DFT results

Crystal & Space group & System & Theory & Remark & Result \\
\hline
amorphous SiO2 with 4.1 OH per nm² & - & reaction O-[C4H12NSi]* + Zr(NMe2)4 → O-Zr(NMe2)3* + [C4H12NSi]NMe2 (Zr(NMe2)4 = tetrakis(dimethylamido)zirconium) at a full inhibitor layer of bis(dimethylamino)dimethylsilane (bound by SiMe2(NMe2)2 + H* → SiC4H12N* + C2H7N; 2.1 per nm²), less one molecule per cell,, 1.45 nm² cell, gas at 10 Pa & transition-state theory on rev-vdW-DF2//r2SCAN+rVV10 & not checked against measurements; one patch of a glass that a learned potential made; the reference layer relaxed to a lower form; the slab has a lower form; with estimated vibrations & log10 of the surface reaction rate constant relative to the adsorbed state, k in s⁻¹, T = 250 °C -4.5 \\
V_O + NH complex near the a-HfO$_2$/a-In$_2$O$_3$ interface & - & depth in a-In$_2$O$_3$ = 1.3 Å, relative to interface 1 & HISS & one site in one model; a metastable level in HSE06; the passivant doesn't stay bonded at the defect; a nearby site is lower; a lower state of another sort isn't counted; includes a wider rearrangement of the stack; its depth differs with its charge; the same calculation in HSE06 missed its lab check & E$_t$ − E$_v$ (+3/+2), a-In$_2$O$_3$ 1.79 eV \\
monoclinic ZrO$_2$ (P21/c) alloyed with Ce at 6.25% of the metal sites & - & coherent with the (001) plane of the polar phase at +1% biaxial strain, in its own most stable orientation, one SQS supercell (Zr$_{30}$Ce$_2$O$_{64}$) & HSE06 on r2SCAN+rVV10 geometries & not checked against measurements & relative energy with respect to the ferroelectric Pca2_1 film -44.3 meV per formula unit \\
bare monoclinic HfO2(-111) & - & ordered monolayer of the sulfonic acid C6H6O3S (R-SO3H → RSO3* + H*, R = phenyl, H* on a surface anion), 4.58 molecules per nm², 2 per cell & rev-vdW-DF2 & - & mean molecule–substrate bond count 1.5 per molecule; avg. bond length, adsorbate O to substrate Hf 2.20 angstrom \\
Ga-Zn-O in the amorphous phase (Ga:Zn at. ratio 1:5) & - & Ga atom (neighbours O at 1.82, 1.84, 1.88 and 1.89 Å; nearest metal Zn at 3.05 Å; 2.28 Å from the defect) at interstitial H (charge +1; as a hydroxyl; nearest metals Ga at 2.3 Å, Zn at 2.6 Å, Ga at 2.7 Å, Zn at 2.9 Å and Zn at 3.1 Å) & HSE06 on r2SCAN geometries & such values missed their lab check; a learned potential made the glass & ⁷¹Ga quadrupole coupling C_Q (eQV_zz/h) 18.3 MHz; η (EFG) 0.43 \\
elementary step SiH$_4$* + Br* → SiH$_3$* + HBr* on TiSi(210) with Si termination (b < c < a setting) & - & - & harmonic transition-state theory on rev-vdW-DF2 & this method missed its lab check on barriers; only an estimate, as no saddle converged & log10 of the forward rate constant in site⁻¹ s⁻¹ at 200 °C and unit coverages -0.7; log10 of the forward rate constant in site⁻¹ s⁻¹ at 300 °C and unit coverages 1.9; log10 of the forward rate constant in site⁻¹ s⁻¹ at 400 °C and unit coverages 3.7; log10 k$_b$ (s⁻¹ per site, unit coverages) at 300 °C 11.5 \\
an isolated pair of neutral N and Ba atoms & - & lowest electronic state found, head-on collision, by centre-of-mass energy & scalar-relativistic ωB97M-V & not checked against measurements & turning-point distance for a collision energy of 1 eV 1.541 angstrom; turning-point distance for a collision energy of 3 eV 1.467 angstrom; turning-point distance for a collision energy of 10 eV 1.323 angstrom; turning-point distance for a collision energy of 30 eV 1.145 angstrom; turning-point distance for a collision energy of 100 eV 0.915 angstrom; turning-point distance for a collision energy of 300 eV 0.681 angstrom \\
cubic Rh & Fm$\bar{3}$m & substitutional Ir impurity (IrRh) & r2SCAN meta-GGA & not checked against measurements & Ir defect formation energy (reference: elemental bulk Ir) -0.09 eV \\